compound  system  theory  remark  soft-mode wavenumber along a [cm-1]  b-axis soft-mode frequency [cm-1]  frequency of the soft mode polarized along c [cm-1]  soft-mode fraction of the ionic dielectric constant along a  relative weight of the soft mode in the phonon part of the permittivity (E ∥ b)  soft-mode fraction of the ionic dielectric constant along c
(111) BaTiO<sub>3</sub>/BaSnO<sub>3</sub> perovskite SL  1 and 1 cation planes in turn, stress-free, space group Fm-3m, pseudocubic axes a ≤ b ≤ c  DFT-PBEsol  the same calculation in r2SCAN+rVV10 missed its lab check  141  141  141  0.23  0.23  0.23